First-principles data

| compound | space group | system | method | largest spin moment on one atom [μB] | energy relative to the unstrained cell [meV/atom] | uniaxial stress, positive in tension [GPa] |
|---|---|---|---|---|---|---|
| BaTi₂AlO₆ | Cm | -2% uniaxial strain along [001] | r²SCAN | 0.747 | 4.749 | -6.528 |